Simulation summary

| formula | symmetry | theory | nearest-neighbour spacing d(Pd–Pd) [Å] | minimum Ni–Pd interatomic distance [Å] | minimum Hf–Pd interatomic distance [Å] |
|---|---|---|---|---|---|
| HfNiPd6 | P4/mmm | r2SCAN | 2.73 | 2.75 | 2.77 |